DFT results

[transition-state theory on rev-vdW-DF2//r2SCAN+rVV10 (no better than guessing on published processes)] bare W(110) vs. amorphous Si3N4, NH2 and NH densities 4.3 and 4.3 nm⁻², initial uptake of Hf(NO3)4 after the inhibitor acetic acid (100 Pa; a layer with a one-molecule gap in each cell wherever it stays), P_prec = 10 Pa (remark: this method missed its lab check on sticking probabilities; first steps on ideal surfaces, not a film's selectivity; one patch of a glass that a learned potential made; the slab has a lower form; this approach missed its lab check on selectivity; uptake on W(110) is rough): log10 of the ratio of the uptake rate on W(110) to that on Si3N4 at 150 °C = 9.9, log10 of the ratio of the uptake rate on W(110) to that on Si3N4 at 250 °C = 9.4